- Pt2SSe2Te, sheet: PBE+D3(BJ) (remark: doubtful) electron affinity χ 4.9 eV
- orthorhombic perovskite BaTiO3, -1% biaxial strain parallel to (001): GGA-PBE calculated E_g 2.4 eV; vs experiment: unstrained BaTiO3 (P4mm): band gap 3.4 eV